First-principles data

[r²SCAN + Landauer transport] nickel at the symmetric [-111] tilt boundary Σ7 (321) of bcc tungsten, dopant on W site, 2.66 dopant atoms/nm² (remark: this method missed its lab check on pure metals' clean boundaries; the solute changed the boundary's structure; may not be converged): solute contribution to the specific grain boundary resistance = 0.24 fΩ m², resistance-area product = 1.41 fΩ m², 1 − T̄ (T̄ = mean electron transmission probability) = 54.0 %, conductance per area from the Landauer formula = 0.3818 ×10¹⁵ S/m²